First-principles data

monoclinic ZrHf2S5Te [Cm, no. 8], atomically thin sheet, 2 layers by PBE+D3(BJ) (remark: doubtful) → work function φ 5.19 eV
(110) orthorhombic ordered Zr0.5Ti0.5Si surface [Pmn2_1, no. 31], 9.7 Å film by GGA-PBEsol → work function φ 4.18 eV
Mn2SiGe [P21], (100) surface, 9.3 Å film by GGA-PBE → work function φ 4.29 eV
WTe2, Bi substituting for W in a sheet, under -0.75% of biaxial strain in its plane, 25% Bi by GGA-PBE → work function φ 4.37 eV